Calculated properties

isolated slab with 6 metal-atom layers built from bulk P21/c HfO2 in the (010) orientation, NH3 coverage of 2 per 26 Å² on each side / one-shot HSE06 on r2SCAN+rVV10 orbitals and geometries (remark: not checked against measurements) / surface energy (mean of both faces, relative to the crystal and free NH3 at 0 K) 0.81 J/m² / energy relative to the bulk monoclinic (P21/c) phase and free NH3 at 0 K 221.6 meV per cation / energy change from the bare film (per NH3 taken up, negative if favorable) -0.513 eV
the reaction Nb(N(CH3)2)5(g) + 2 SiCl4(g) + 3/2 H2(g) → NbSi2(s) + 5 HCN(g) + 5 CH4(g) + 8 HCl(g) / CCSD(T) with measured sublimation enthalpies and rev-vdW-DF2's formation energy of the solid / reaction enthalpy at 298 K 8.28 eV
intermetallic Li2Ga (space group Cmcm), r2SCAN-relaxed structure, c < a < b / r2SCAN + Boltzmann transport with a constant mean free path (remark: not checked against measurements) / transverse orbital magnetoresistance Δρ/ρ (averaged over three axes, with field times mean free path at 100 T nm) 1.1 % / transverse orbital magnetoresistance Δρ/ρ (averaged over three axes, with field times mean free path at 1000 T nm) 22 % / longitudinal orbital magnetoresistance Δρ/ρ (averaged over three axes, with field times mean free path at 100 T nm) 0.19 % / longitudinal orbital magnetoresistance Δρ/ρ (averaged over three axes, with field times mean free path at 1000 T nm) 6.7 %
α-cristobalite SiO2(101) with 4.9 single silanols per nm², band of the Hf-Cl stretch of Cl bonded to Hf (the lower in wavenumber of 2 such; one mode per cell) at the reacting site after the step O-HfCl3* + N2H4 → O-HfCl2(NHNH2)* + HCl (earlier: HfCl4 binds at O-H and loses Cl as HCl), 1.6 nm² cell / DFT-PBEsol (remark: not checked against measurements; the product may have lower forms; less sure, as it couples to atoms that were held) / infrared intensity (per cell, field normal to the surface) 5.0 km/mol
gaseous InF(NH2)⁺, cation of: amidofluoroindium / ωB97M-V//ωB97X-D3(BJ) / ground-state spin multiplicity 1
Li/Si co-substituted wurtzite GaN with cation-site fractions of 2.08% Li and 4.17% Si, no applied stress, one SQS realization with cell contents Ga45Si2LiN48 / r2SCAN+rVV10 / mean Born effective charge of N (perpendicular to c) -2.62 e / mean Born effective charge of N (along c) -2.75 e
a-In–Ga–Zn–O with cation ratio In:Ga:Zn = 10:1:1, O atom (neighbours In at 2.11 Å (which has 6 O), In at 2.13 Å (4 O), In at 2.18 Å (6 O), In at 2.26 Å (5 O); 2.7 Å from the defect) at an O vacancy holding two H (charge 0; as two H on metals; the missing O was bonded to 4 In; nearest metals In at 2.1 Å, In at 2.2 Å, In at 2.3 Å, In at 2.3 Å and In at 3.4 Å) / HSE06 ΔSCF on r2SCAN geometries (remark: not checked against measurements; a learned potential made the glass) / core-level O 1s binding-energy shift (relative to its element's mean in the defect-free film) 0.11 eV
amorphous InGaZnO4, O atom (neighbours Zn at 1.93 Å (which has 4 O), Zn at 2.04 Å (4 O), Zn at 2.09 Å (5 O), In at 2.13 Å (5 O); 2.58 Å from the defect) at an O vacancy holding one H (charge +1; as H on metal; the missing O was bonded to 2 In, 1 Ga and 1 Zn; nearest metals Ga at 2.0 Å, In at 2.3 Å, Zn at 2.3 Å, In at 2.4 Å and Zn at 3.3 Å) / HSE06 on r2SCAN geometries (remark: such values missed their lab check; a learned potential made the glass; the sign means little, as η is near 1) / quadrupole coupling C_Q of ¹⁷O 1.82 MHz / field-gradient asymmetry η 0.91
gas-phase dissociative ionization e⁻ + W(CO)4(CNMe) → W(CO)4 + CNMe⁺ + 2 e⁻, CNMe: methyl isocyanide / ωB97M-V//ωB97X-D3(BJ) (remark: not checked against measurements) / thermochemical threshold energy at 0 K 13.49 eV
surface reaction BO(ads) → B(ads) + O(ads) on Ir(111) / RPBE//rev-vdW-DF2 / activation barrier from the adsorbed reactant 2.49 eV
[WO2(C3H3O4)2(H2O)] (solvent: water), distorted octahedral, singlet, ligand bound by 3 carboxyl O, protonated at carboxyl O ×2; ligand, in any protonation state: malonate / ωB97M-V/SMD//B3LYP-D4 with no outer waters / intrinsic atomic orbital charge on W 2.05 e / mean intrinsic atomic orbital charge per malonate ligand -0.43 e / mean intrinsic atomic orbital charge per oxo ligand -0.66 e / intrinsic atomic orbital charge on the water ligand 0.13 e / intrinsic atomic orbital charge on the most positive H 0.437 e
otherwise H-covered Si(001)-(2×1) with SB steps (rebonded), reaction AsH3(g) → AsH2* + H* (dissociative adsorption) at the two atoms of the upper terrace's last dimer (bare Si and bare Si), in-plane supercell area 4.73 nm² / HSE06-D3(BJ)//r2SCAN+rVV10 with a CCSD(T) cluster correction (remark: r2SCAN+rVV10 missed its lab check on barriers) / activation barrier (from the adsorbed state) 0.59 eV / transition-state energy (relative to the separated reactants) 0.03 eV / reverse barrier 2.46 eV
gas-phase reaction [AlH2(NH2)]2 → 2 AlH2(NH2) / r2SCAN-D4//PBE0-D3(BJ) (remark: not checked against measurements) / dissociation enthalpy at 298 K 241.4 kJ/mol
solution-phase reaction H3PO4 + Ge(OH)3(OGe(OH)3) = P(O)(OH)2(OGe(OH)3) + Ge(OH)4 (forward direction, solvent: water), 1 M undissociated species in pure water, implicit solvent only / DLPNO-CCSD(T)/CBS//B3LYP-D4 plus ωB97M-V/SMD solvation (remark: checked against only a few measurements) / Gibbs energy of reaction at 25 °C -0.3 kJ/mol
H-terminated Si(001)-(2×1) except at the reaction site, reaction SiH4(g) → SiH3* + H* (dissociative adsorption; SiH3 goes to the Ge atom and H to the Si atom) at the two atoms of one dimer (bare Si and bare Ge), in-plane supercell area 2.36 nm² / transition-state theory on HSE06-D3(BJ)//r2SCAN+rVV10 (remark: r2SCAN+rVV10 missed its lab check on barriers) / log10 of the rate constant of crossing the barrier in s⁻¹ (from the adsorbed state, 800 °C) 10.7 / log10 of the rate constant of crossing the barrier in s⁻¹ (from the adsorbed state, 1000 °C) 11.0
*CH2CO → *CHCO + *H over Ru(10-15) / RPBE//rev-vdW-DF2 / activation barrier from the adsorbed reactant 0.57 eV / energy of the transition state relative to the gas-phase reactant -0.70 eV
bare Ru(0001) versus methylated amorphous SiO2 (a model of SiOCH), with 2.8 Si-CH3 and 1.4 OH per nm², initial uptake of bis(ethylcyclopentadienyl)ruthenium after the inhibitor butanal (100 Pa; a layer with a one-molecule gap in each cell wherever it stays), precursor at 10 Pa / transition-state theory on r2SCAN+rVV10 (no better than guessing on published processes) (remark: this method missed its lab check on sticking probabilities; first steps on ideal surfaces, not a film's selectivity; one patch of a glass that a learned potential made; the limits are for a further step that takes 1 s or no time; the slab may have a lower form; this approach missed its lab check on selectivity; uptake on Ru(0001) may be too high; uptake on SiOCH may be too high) / lower limit of log10 of the uptake rate on Ru(0001) over that on SiOCH (150 °C) 18.8 / upper limit of log10 of the uptake rate on Ru(0001) over that on SiOCH (150 °C) 22.8
cubic BP, point defect Cl(i), Δμ_i = 0 for all elements, relative to the elemental phases / r2SCAN with HSE06 band edges (remark: a lower state may be missing; not checked against measurements) / formation energy with Fermi level in mid gap 7.61 eV / most stable charge with Fermi level in mid gap 1 e
RhAl(110) slab with one B atom substituted at the Rh site 0.2 Å below its Al/Rh-terminated surface / BEEF-vdW on rescaled rev-vdW-DF2 geometries (remark: the same calculation in rev-vdW-DF2 missed its lab check on pure metals) / substitution energy (B taken from gaseous BH3 minus 3/2 H2, Rh returned to solid Rh) 2.50 eV / segregation energy (from the like site 4.3 Å deep, negative if this site is favored) -1.19 eV
bare copper(111), reaction [C6H6N]* + CoCp2 → C5H5* + [C6H6N]Co(C5H5) (CoCp2 = bis(cyclopentadienyl)cobalt) at a full inhibitor layer of aniline (bound by aniline → C6H6N* + ½ H2; 5.4 per nm²), at a gas pressure of 10 Pa, in a 1.48 nm² simulation cell / transition-state theory on rev-vdW-DF2//r2SCAN+rVV10 (remark: not checked against measurements; a surface atom is drawn up, over an unknown barrier; an inhibitor lifts off the surface, over an unknown barrier; from a constrained structure, not a true saddle; the final products' energy is unknown; with estimated vibrations) / log10 of the net rate per site in s⁻¹, ignoring competing reactions (150 °C) -32.2 / log10 of the net rate per site in s⁻¹, ignoring competing reactions (250 °C) -26.3 / log10 of the net rate per site in s⁻¹, ignoring competing reactions (350 °C) -22.3
gaseous CrO2(NH2)2, name: diamidodioxochromium / B2GP-PLYP-D3(BJ)//ωB97X-D3(BJ) (remark: not checked against measurements; the double hybrid and the other functionals disagree; spin-contaminated) / anion vertical detachment energy 1.40 eV
beta-Si3N4 (space group P63/m), S on N's site, on the N site with 3 Si neighbours at a mean 1.74 Å, net spin 0 μB at charge -1 and 1 μB at charge -2, in a metastable form at charge -1 / DFT-HSE06 (remark: it has rearranged away from the named sites; one charge is never the lowest (negative U); such energies were too low in their lab check) / vertical emission energy if radiative (electron capture at charge -1) 0.18 eV / vertical photoionization energy (electron release from charge -2) 2.56 eV / vertical emission energy if radiative (hole capture at charge -2) 3.21 eV / vertical photoionization energy (hole release from charge -1) 5.58 eV
gaseous CuCl(CNMe), name: chloro(methyl isocyanide)copper / CCSD(T)//ωB97X-D3(BJ) (remark: not checked against measurements) / vertical ionization energy 9.32 eV / adiabatic ionization energy 9.35 eV / adiabatic electron affinity 0.45 eV / anion vertical detachment energy 1.19 eV
wurtzite ZnO (space group P63mc), nearest-neighbor H(i)–Ag(Zn) pair, charge 0, Cs symmetry, local vibrational mode: the highest of 4, mainly a stretch of O-H / HSE06 at r2SCAN's lattice / harmonic wavenumber 3567 cm-1
rutile SnO2 (space group P42/mnm), point defect Ti(Sn), charge +1, spin 1/2, about C2v symmetry, nucleus: Sn with 6 O at 2.06 to 2.09 Å, 4.2 Å from the atom with the most spin, mean of 4 alike / r2SCAN on HSE06 geometries (remark: the isotropic part lacks core polarization) / isotropic ¹¹⁹Sn hyperfine coupling a 15.7 MHz / axial ¹¹⁹Sn hyperfine coupling b (A∥ = a + 2b) -0.36 MHz
one Ni atom on a free-standing 1H-MoS2 monolayer with an S tetravacancy, two adjacent sites vacant in both the top and bottom faces, adsorption minimum, periodically repeated 77-atom sheet / HSE06+rVV10 on r2SCAN+rVV10 geometries / highest filled level relative to the vacuum (on the atom's side) -6.09 eV / lowest empty level relative to the vacuum (on the atom's side) -4.89 eV
N2 adsorbate on a clean Cu2O(111) substrate, molecular adsorbate, areal density 0.81 nm⁻² / RPBE-D3//r2SCAN+rVV10 (remark: distant slab atoms move, so it may depend on the cell's size; the surface is metastable, as it has a lower form) / adsorption energy (negative if bound) -0.57 eV
aqueous conversion of [Hf(O2)(OH)4(H2O)]²⁻ (distorted pentagonal bipyramidal, singlet, ligand bound by 2 O) to [Hf(O2)(OH)4]²⁻ (trigonal prismatic, singlet, ligand bound by 2 O), balanced by liquid water; ligand, in any protonation state: peroxide / r2SCAN-D4/SMD//B3LYP-D4 with no outer waters (remark: not checked against measurements) / standard Gibbs energy change at 25 °C -5.3 kJ/mol
tantalum boride (TaB2) (space group P6/mmm), point defect Vac(B)^0, μ_B taken from the elemental phase / DFT-r2SCAN (remark: not checked against measurements; the real crystal is probably full of vacancies, unlike this ideal one) / formation energy -0.62 eV
a free-standing (111) film of 2 cation layers cut from polar orthorhombic (Pca21) ZrO2, polar axis c, with 4 × (O replaced by 2 F) on each face per 46 Å² cell, faces named by its polarization as cut / r2SCAN+rVV10 (remark: not checked against measurements; the film left that phase as it relaxed, and what it became depends on the search; the phase may yet survive in DFT; the k-mesh can miss a band edge) / ionisation energy (polarization's positive face) 9.61 eV / ionisation energy (polarization's negative face) 9.18 eV / electron affinity (polarization's positive face) 4.76 eV / electron affinity (polarization's negative face) 4.34 eV / calculated band gap (counting any surface states) 4.85 eV
a-In–Ga–Zn–O with cation ratio In:Ga:Zn = 4:1:1, O atom (bonded to 2 Ga and 1 Zn; 2.53 Å from the defect) at an O vacancy holding one H (charge +1; as H on metal; the missing O was bonded to 3 In and 1 Ga; nearest metals In at 2.1 Å, Ga at 2.2 Å, In at 2.3 Å, In at 2.7 Å and Zn at 3.0 Å) / LAK on r2SCAN geometries (remark: such values missed their lab check; a learned potential made the glass) / quadrupole coupling C_Q of ¹⁷O 4.49 MHz
intermetallic OsAl (space group Pm-3m), crystal structure from r2SCAN / r2SCAN with spin–orbit coupling / ballistic conductance per area (across the (001) plane) 1.20 ×10¹⁵ S/m² / ballistic conductance per area (across the (110) plane) 1.24 ×10¹⁵ S/m² / ballistic conductance per area (across the (111) plane) 1.24 ×10¹⁵ S/m²